an O dangling bond (backed by one Ge) near the interface of GeO2 on Ge(001) (model 2), 4.3 Å into the amorphous GeO2 from interface 2
functional: TASK
remark: one site in one model; one charge is only metastable; the same calculation in HSE06 missed its lab check
defect level (0/-1) above EV of germanium: -1.29 eV

interstitial H near the interface of pseudomorphic Ge on Si(001), 2.7 Å into the Si from interface 1, bonded to 1 Ge + 1 Si at charge +1, bonded to 1 Si at charge -1
functional: TASK
remark: one site in one model; one charge is only metastable; the same calculation in HSE06 missed its lab check
defect level (0/-1) above EV of germanium: -0.54 eV

a Ge dangling bond (backed by three Ge) near the interface of HfO2 on Ge(001), 0.6 Å into the Ge from interface 2, the lower (001) face of Ge against HfO2
functional: HISS
remark: one site in one model; one charge is only metastable; the same calculation in HSE06 failed its lab check on Si and SiC
defect level (+1/0) above EV of germanium: -0.16 eV

Ge dangling bond (backed by two Ge and one O) with P in place of the Ge near the interface of Al2O3 on Ge(001), 0.8 Å into the Ge from interface 1, the upper (001) face of Ge against Al2O3
functional: hybrid DFT (HSE06)
remark: one site in one model; a metastable level; this method missed its lab check
defect level (-1/-2) above EV of germanium: 0.40 eV